First-principles data

Crystal, Symmetry, Theory, Average DOS within approximately ±0.4 eV of the Fermi level [states/eV per atom], Spin polarisation of the electronic states near the Fermi level [%], Largest single-site spin moment (m_max) [Bohr magnetons]
Co2AgAl4, R-3m, MS0, 0.428, -26.70, 1.028